With r²SCAN+rVV10 with HSE06 band edges, we obtain for a WSeTe/MoSe2 van der Waals heterostructure a conduction-band edge of the top layer above that of the bottom layer of 0.571 eV.